Computed values

With HSE, we obtain for Ta2AlC MAX phase a DOS near E_F (about ±0.4 eV) of 0.267 states/eV per atom.
Calculations on neutral V_N (site 1 of 4) in triclinic Zr3Nb5C4N4 (P1) (cell size N_atoms = 32) with mTASK yield a DOS near E_F (about ±0.4 eV) of 0.290 states/eV per atom.